First-principles data

One Kr atom in amorphous TiSi2O6 (at one cell's bottleneck, in a ring of 1 Ti, 7 Si and 8 O atoms, centred 1.77 Å from the nearest atom of the undisturbed glass, closest contact Kr to O 2.76 Å, at the transition state) was studied in r2SCAN+rVV10 (remark: a learned potential made the glass), where its Kr Bader charge equals 0.02 e, its displacement of the most displaced atom of the amorphous host equals 1.15 angstrom and its strain energy E$_{strain}$ of the host glass equals 0.86 eV.
One Kr atom in amorphous InGaZnO4 (at one cell's lowest site, centred 2.27 Å from the nearest atom of the undisturbed glass, closest contact Kr to Zn 2.65 Å, at rest) was studied in r2SCAN+rVV10 (remark: a learned potential made the glass; bonds of the glass change), where its Kr Bader charge equals 0.02 e, its displacement of the most displaced atom of the amorphous host equals 1.11 angstrom and its strain energy E$_{strain}$ of the host glass equals 0.83 eV.
One Kr atom in amorphous phase of GeSe$_{2}$ (at one cell's lowest site, centred 3.57 Å from the nearest atom of the undisturbed glass, closest contact Kr to Se 3.72 Å, at rest) was studied in r2SCAN+rVV10 (remark: a learned potential made the glass), where its Kr Bader charge equals -0.02 e, its displacement of the most displaced atom of the amorphous host equals 0.17 angstrom and its strain energy E$_{strain}$ of the host glass equals 0.02 eV.